{"compound": "CuPb4Se4S4", "space_group": "R3m", "system": "+2.4% biaxial strain in the (0001) plane, other dimensions held", "method": "PBE+D3", "DOS near EF (about ±0.4 eV) [states/eV per atom]": 0.518}
{"compound": "C3GeSi4", "space_group": "Cm", "system": "+2% uniaxial deformation along [001], cell otherwise fixed", "method": "GGA-PBEsol", "mean NN distance [Å]": 1.958, "minimum first-shell coordination distance d_min of Si [Å]": 1.877, "d_max from Si to its first coordination shell [Å]": 2.053}
{"compound": "GaAlN2", "space_group": "P3m1", "method": "GGA-PBE", "theoretical band gap Eg [eV]": 2.90}
{"compound": "O4SiSn", "space_group": "I-4", "method": "PBE+D3", "remark": "doubtful: it includes the strain energy of another functional's geometry", "heat of formation [eV atom⁻¹]": -2.02}
{"compound": "LaScO3", "space_group": "P3m1", "method": "DFT-LDA", "hole effective mass (harmonic mean over directions) [m₀]": 1.858}
{"compound": "InGaS2", "space_group": "P-6m2", "method": "PBE+D3", "hole effective mass (harmonic mean over directions) [m₀]": 0.336}
{"compound": "Li2MoO6Ti", "space_group": "R3", "system": "(11-20) plane strained biaxially by +3%", "method": "GGA-PBEsol", "remark": "doubtful", "electron effective mass [m₀]": 1.85}
{"compound": "AsBaCo2O8P", "space_group": "R3", "method": "GGA-PBE", "total magnetic moment per atom [Bohr magnetons per atom]": 0.46}